| Compound | Symmetry | Functional | Result |
|---|---|---|---|
| dibismuth triselenide (Bi<sub>2</sub>Se<sub>3</sub>) | #11 | r2SCAN+rVV10 | rms displacement of Bi along the a axis at 298 K 0.148 Å; rms displacement u<sub>rms</sub> of Bi along [010] at T = 298 K 0.118 Å; rms vibrational amplitude of bismuth in the c direction at 298 K 0.145 Å; rms displacement of Se along the a axis at 298 K 0.132 Å; rms displacement u<sub>rms</sub> of Se along [010] at T = 298 K 0.111 Å; rms vibrational amplitude of selenium in the c direction at 298 K 0.134 Å |
| BiO<sub>6</sub>ScTe | #163 | DFT-r2SCAN | rms vibrational amplitude of bismuth in the c direction at 298 K 0.078 Å; root-mean-square displacement of bismuth perpendicular to the c axis at 298 K 0.085 Å; rms vibrational amplitude of scandium in the c direction at 298 K 0.096 Å; root-mean-square displacement of scandium perpendicular to the c axis at 298 K 0.065 Å; rms vibrational amplitude of tellurium in the c direction at 298 K 0.067 Å; root-mean-square displacement of tellurium perpendicular to the c axis at 298 K 0.057 Å |
| Rb2Co3S4 | Ibam | DFT-r2SCAN | rms displacement of S along the a axis at 298 K 0.111 Å; rms displacement u<sub>rms</sub> of S along [010] at T = 298 K 0.110 Å; rms vibrational amplitude of sulfur in the c direction at 298 K 0.115 Å |
| O<sub>6</sub>Pb<sub>2</sub>SbY | #15 | DFT-r2SCAN | rms displacement of Pb along the a axis at 298 K 0.106 Å; rms displacement u<sub>rms</sub> of Pb along [010] at T = 298 K 0.096 Å; rms vibrational amplitude of lead in the c direction at 298 K 0.098 Å; rms displacement of Y along the a axis at 298 K 0.071 Å; rms displacement u<sub>rms</sub> of Y along [010] at T = 298 K 0.071 Å; rms vibrational amplitude of yttrium in the c direction at 298 K 0.069 Å |
| YMgAg | P-62m | DFT-r2SCAN | rms vibrational amplitude of yttrium in the c direction at 298 K 0.111 Å; root-mean-square displacement of yttrium perpendicular to the c axis at 298 K 0.105 Å; rms vibrational amplitude of magnesium in the c direction at 298 K 0.117 Å; root-mean-square displacement of magnesium perpendicular to the c axis at 298 K 0.107 Å; rms vibrational amplitude of silver in the c direction at 298 K 0.110 Å; root-mean-square displacement of silver perpendicular to the c axis at 298 K 0.110 Å |
| BeCdGe2As4 | I-4 | DFT-r2SCAN | rms vibrational amplitude of beryllium in the c direction at 298 K 0.104 Å; root-mean-square displacement of beryllium perpendicular to the c axis at 298 K 0.106 Å; rms vibrational amplitude of cadmium in the c direction at 298 K 0.111 Å; root-mean-square displacement of cadmium perpendicular to the c axis at 298 K 0.108 Å; rms vibrational amplitude of germanium in the c direction at 298 K 0.085 Å; root-mean-square displacement of germanium perpendicular to the c axis at 298 K 0.089 Å |
| Al<sub>8</sub>LaMn<sub>4</sub> | #139 | DFT-r2SCAN | rms vibrational amplitude of lanthanum in the c direction at 298 K 0.074 Å; root-mean-square displacement of lanthanum perpendicular to the c axis at 298 K 0.068 Å; rms vibrational amplitude of manganese in the c direction at 298 K 0.071 Å; root-mean-square displacement of manganese perpendicular to the c axis at 298 K 0.068 Å; rms vibrational amplitude of aluminum in the c direction at 298 K 0.085 Å; root-mean-square displacement of aluminum perpendicular to the c axis at 298 K 0.079 Å |
| K<sub>3</sub>NaO<sub>6</sub>Th<sub>2</sub> | #15 | DFT-r2SCAN | rms displacement of K along the a axis at 298 K 0.131 Å; rms displacement u<sub>rms</sub> of K along [010] at T = 298 K 0.138 Å; rms vibrational amplitude of potassium in the c direction at 298 K 0.115 Å; rms displacement of Na along the a axis at 298 K 0.126 Å; rms displacement u<sub>rms</sub> of Na along [010] at T = 298 K 0.126 Å; rms vibrational amplitude of sodium in the c direction at 298 K 0.152 Å |
| AlCaLaO<sub>4</sub> | #107 | DFT-r2SCAN | rms vibrational amplitude of calcium in the c direction at 298 K 0.069 Å; root-mean-square displacement of calcium perpendicular to the c axis at 298 K 0.088 Å; rms vibrational amplitude of lanthanum in the c direction at 298 K 0.057 Å; root-mean-square displacement of lanthanum perpendicular to the c axis at 298 K 0.064 Å; rms vibrational amplitude of aluminum in the c direction at 298 K 0.080 Å; root-mean-square displacement of aluminum perpendicular to the c axis at 298 K 0.054 Å |
| B<sub>4</sub>Ti<sub>3</sub> | #71 | DFT-r2SCAN | rms displacement of Ti along the a axis at 298 K 0.049 Å; rms displacement u<sub>rms</sub> of Ti along [010] at T = 298 K 0.048 Å; rms vibrational amplitude of titanium in the c direction at 298 K 0.047 Å; rms displacement of B along the a axis at 298 K 0.055 Å; rms displacement u<sub>rms</sub> of B along [010] at T = 298 K 0.062 Å; rms vibrational amplitude of boron in the c direction at 298 K 0.059 Å |
| RbMgAuSe2 | Cmme | r2SCAN+rVV10 | rms displacement of Rb along the a axis at 298 K 0.201 Å; rms displacement u<sub>rms</sub> of Rb along [010] at T = 298 K 0.176 Å; rms vibrational amplitude of rubidium in the c direction at 298 K 0.159 Å; rms displacement of Mg along the a axis at 298 K 0.129 Å; rms displacement u<sub>rms</sub> of Mg along [010] at T = 298 K 0.136 Å; rms vibrational amplitude of magnesium in the c direction at 298 K 0.188 Å |
| K<sub>2</sub>Se<sub>3</sub>Sn | #2 | r2SCAN+rVV10 | rms displacement of K along the a axis at 298 K 0.185 Å; rms displacement u<sub>rms</sub> of K along [010] at T = 298 K 0.181 Å; rms vibrational amplitude of potassium in the c direction at 298 K 0.172 Å; rms displacement of Sn along the a axis at 298 K 0.144 Å; rms displacement u<sub>rms</sub> of Sn along [010] at T = 298 K 0.139 Å; rms vibrational amplitude of tin in the c direction at 298 K 0.147 Å |
| As<sub>2</sub>In<sub>2</sub>ORb<sub>2</sub> | #12 | r2SCAN+rVV10 | rms displacement of Rb along the a axis at 298 K 0.128 Å; rms displacement u<sub>rms</sub> of Rb along [010] at T = 298 K 0.141 Å; rms vibrational amplitude of rubidium in the c direction at 298 K 0.135 Å; rms displacement of In along the a axis at 298 K 0.088 Å; rms displacement u<sub>rms</sub> of In along [010] at T = 298 K 0.100 Å; rms vibrational amplitude of indium in the c direction at 298 K 0.114 Å |
| BaCaCuO<sub>3</sub> | #12 | DFT-r2SCAN | rms displacement of Ba along the a axis at 298 K 0.073 Å; rms displacement u<sub>rms</sub> of Ba along [010] at T = 298 K 0.081 Å; rms vibrational amplitude of barium in the c direction at 298 K 0.080 Å; rms displacement of Ca along the a axis at 298 K 0.076 Å; rms displacement u<sub>rms</sub> of Ca along [010] at T = 298 K 0.088 Å; rms vibrational amplitude of calcium in the c direction at 298 K 0.081 Å |
| Fe<sub>2</sub>HfSi<sub>2</sub> | #57 | DFT-r2SCAN | rms displacement of Hf along the a axis at 298 K 0.057 Å; rms displacement u<sub>rms</sub> of Hf along [010] at T = 298 K 0.065 Å; rms vibrational amplitude of hafnium in the c direction at 298 K 0.058 Å; rms displacement of Fe along the a axis at 298 K 0.064 Å; rms displacement u<sub>rms</sub> of Fe along [010] at T = 298 K 0.062 Å; rms vibrational amplitude of iron in the c direction at 298 K 0.065 Å |
| BaSrAg2As2 | P-3m1 | r2SCAN+rVV10 | rms vibrational amplitude of arsenic in the c direction at 298 K 0.126 Å; root-mean-square displacement of arsenic perpendicular to the c axis at 298 K 0.085 Å |
| KNiAl<sub>2</sub>(PO<sub>4</sub>)<sub>3</sub>·2H<sub>2</sub>O | #15 | r2SCAN+U | rms displacement of Al along the a axis at 298 K 0.072 Å; rms displacement u<sub>rms</sub> of Al along [010] at T = 298 K 0.067 Å; rms vibrational amplitude of aluminum in the c direction at 298 K 0.068 Å; rms displacement of H along the a axis at 298 K 0.185 Å; rms displacement u<sub>rms</sub> of H along [010] at T = 298 K 0.158 Å; rms vibrational amplitude of hydrogen in the c direction at 298 K 0.178 Å |
| BaCu2Se2 | Pnma | DFT-r2SCAN | rms displacement of Se along the a axis at 298 K 0.100 Å; rms displacement u<sub>rms</sub> of Se along [010] at T = 298 K 0.092 Å; rms vibrational amplitude of selenium in the c direction at 298 K 0.089 Å |
| F<sub>2</sub>Sr<sub>2</sub>Te | #139 | DFT-r2SCAN | rms vibrational amplitude of strontium in the c direction at 298 K 0.099 Å; root-mean-square displacement of strontium perpendicular to the c axis at 298 K 0.096 Å; rms vibrational amplitude of tellurium in the c direction at 298 K 0.110 Å; root-mean-square displacement of tellurium perpendicular to the c axis at 298 K 0.100 Å; rms vibrational amplitude of fluorine in the c direction at 298 K 0.109 Å; root-mean-square displacement of fluorine perpendicular to the c axis at 298 K 0.104 Å |
| SrCrSi4O10 | P4/ncc | r2SCAN+U | rms vibrational amplitude of strontium in the c direction at 298 K 0.090 Å; root-mean-square displacement of strontium perpendicular to the c axis at 298 K 0.095 Å; rms vibrational amplitude of chromium in the c direction at 298 K 0.112 Å; root-mean-square displacement of chromium perpendicular to the c axis at 298 K 0.069 Å; rms vibrational amplitude of silicon in the c direction at 298 K 0.088 Å; root-mean-square displacement of silicon perpendicular to the c axis at 298 K 0.074 Å |
| SnO(SeO3) | Ima2 | DFT-r2SCAN | rms displacement of O along the a axis at 298 K 0.112 Å; rms displacement u<sub>rms</sub> of O along [010] at T = 298 K 0.135 Å; rms vibrational amplitude of oxygen in the c direction at 298 K 0.119 Å |
| BClH<sub>4</sub>Na<sub>2</sub>O<sub>4</sub> | #129 | DFT-r2SCAN | rms vibrational amplitude of oxygen in the c direction at 298 K 0.109 Å; root-mean-square displacement of oxygen perpendicular to the c axis at 298 K 0.121 Å; rms vibrational amplitude of chlorine in the c direction at 298 K 0.124 Å; root-mean-square displacement of chlorine perpendicular to the c axis at 298 K 0.114 Å |
| HfS<sub>5</sub>Y<sub>2</sub> | #62 | DFT-r2SCAN | rms displacement of S along the a axis at 298 K 0.083 Å; rms displacement u<sub>rms</sub> of S along [010] at T = 298 K 0.080 Å; rms vibrational amplitude of sulfur in the c direction at 298 K 0.078 Å |
| strontium metaantimonate (SrSb<sub>2</sub>O<sub>6</sub>) | #193 | DFT-r2SCAN | rms vibrational amplitude of strontium in the c direction at 298 K 0.077 Å; root-mean-square displacement of strontium perpendicular to the c axis at 298 K 0.088 Å; rms vibrational amplitude of antimony in the c direction at 298 K 0.077 Å; root-mean-square displacement of antimony perpendicular to the c axis at 298 K 0.062 Å; rms vibrational amplitude of oxygen in the c direction at 298 K 0.092 Å; root-mean-square displacement of oxygen perpendicular to the c axis at 298 K 0.086 Å |
| AsCs<sub>2</sub>F<sub>5</sub>O | #107 | DFT-r2SCAN | rms vibrational amplitude of fluorine in the c direction at 298 K 0.184 Å; root-mean-square displacement of fluorine perpendicular to the c axis at 298 K 0.179 Å |
| yttrium disilicide (YSi<sub>2</sub>) | #12 | DFT-r2SCAN | rms displacement of Y along the a axis at 298 K 0.065 Å; rms displacement u<sub>rms</sub> of Y along [010] at T = 298 K 0.074 Å; rms vibrational amplitude of yttrium in the c direction at 298 K 0.076 Å; rms displacement of Si along the a axis at 298 K 0.079 Å; rms displacement u<sub>rms</sub> of Si along [010] at T = 298 K 0.077 Å; rms vibrational amplitude of silicon in the c direction at 298 K 0.081 Å |
| Cl<sub>6</sub>CrRb<sub>3</sub> | #167 | r2SCAN+U+rVV10 | rms vibrational amplitude of rubidium in the c direction at 298 K 0.177 Å; root-mean-square displacement of rubidium perpendicular to the c axis at 298 K 0.153 Å; rms vibrational amplitude of chromium in the c direction at 298 K 0.134 Å; root-mean-square displacement of chromium perpendicular to the c axis at 298 K 0.115 Å; rms vibrational amplitude of chlorine in the c direction at 298 K 0.163 Å; root-mean-square displacement of chlorine perpendicular to the c axis at 298 K 0.145 Å |
| B<sub>3</sub>K<sub>2</sub>O<sub>8</sub>Sb | #14 | DFT-r2SCAN | rms displacement of K along the a axis at 298 K 0.118 Å; rms displacement u<sub>rms</sub> of K along [010] at T = 298 K 0.124 Å; rms vibrational amplitude of potassium in the c direction at 298 K 0.126 Å; rms displacement of Sb along the a axis at 298 K 0.057 Å; rms displacement u<sub>rms</sub> of Sb along [010] at T = 298 K 0.068 Å; rms vibrational amplitude of antimony in the c direction at 298 K 0.075 Å |
| Cs2IrF6 | P-3m1 | DFT-r2SCAN | rms vibrational amplitude of cesium in the c direction at 298 K 0.154 Å; root-mean-square displacement of cesium perpendicular to the c axis at 298 K 0.137 Å; rms vibrational amplitude of iridium in the c direction at 298 K 0.126 Å; root-mean-square displacement of iridium perpendicular to the c axis at 298 K 0.113 Å; rms vibrational amplitude of fluorine in the c direction at 298 K 0.168 Å; root-mean-square displacement of fluorine perpendicular to the c axis at 298 K 0.155 Å |
| OSiTi<sub>3</sub> | #63 | DFT-r2SCAN | rms displacement of Ti along the a axis at 298 K 0.061 Å; rms displacement u<sub>rms</sub> of Ti along [010] at T = 298 K 0.064 Å; rms vibrational amplitude of titanium in the c direction at 298 K 0.058 Å; rms displacement of Si along the a axis at 298 K 0.067 Å; rms displacement u<sub>rms</sub> of Si along [010] at T = 298 K 0.066 Å; rms vibrational amplitude of silicon in the c direction at 298 K 0.060 Å |
| In<sub>4</sub>S<sub>9</sub>Sb<sub>2</sub> | #165 | DFT-r2SCAN | rms vibrational amplitude of indium in the c direction at 298 K 0.117 Å; root-mean-square displacement of indium perpendicular to the c axis at 298 K 0.114 Å; rms vibrational amplitude of antimony in the c direction at 298 K 0.121 Å; root-mean-square displacement of antimony perpendicular to the c axis at 298 K 0.125 Å; rms vibrational amplitude of sulfur in the c direction at 298 K 0.117 Å; root-mean-square displacement of sulfur perpendicular to the c axis at 298 K 0.109 Å |
| Al<sub>2</sub>CrCuS<sub>8</sub>Ti<sub>2</sub> | #8 | DFT-r2SCAN | rms displacement of Cr along the a axis at 298 K 0.079 Å; rms displacement u<sub>rms</sub> of Cr along [010] at T = 298 K 0.078 Å; rms vibrational amplitude of chromium in the c direction at 298 K 0.075 Å; rms displacement of Ti along the a axis at 298 K 0.087 Å; rms displacement u<sub>rms</sub> of Ti along [010] at T = 298 K 0.083 Å; rms vibrational amplitude of titanium in the c direction at 298 K 0.083 Å |